According to PET-MAD-S 1.6 (machine-learned potential), Sn4S7Se [R3m] has a lowest zone-center optical phonon frequency (negative if imaginary) of 61.49 cm^-1. According to PET-MAD-S 1.6 (machine-learned potential), In2GaN3 [Imm2] has a lowest zone-center optical phonon frequency (negative if imaginary) of 107.1 cm^-1.